First-principles data

At the r2SCAN with HSE06 band edges level, an As vacancy (V_As) in löllingite (FeAs2) (optimal growth conditions for forming the defect) (remark: further charges may be stable) shows a defect formation enthalpy with the Fermi energy at midgap of 2.57 eV.
According to r2SCAN+rVV10 with HSE06 band edges, a Ti interstitial (Ti_i) in Ba2TiS4 (No. 62) (optimal growth conditions for forming the defect) (remark: From another starting structure this defect rearranged the whole cell, so a lower form exists, its energies are upper limits, and its levels may be wrong) has a formation energy (charge +4, Fermi level at VBM) of -2.38 eV, a formation energy (charge +3, Fermi level at VBM) of -1.85 eV, a formation energy (charge +2, Fermi level at VBM) of -0.63 eV, a formation energy (charge +1, Fermi level at VBM) of 1.43 eV, a formation energy (charge 0, Fermi level at VBM) of 4.16 eV and a formation energy (charge -1, Fermi level at VBM) of 6.47 eV.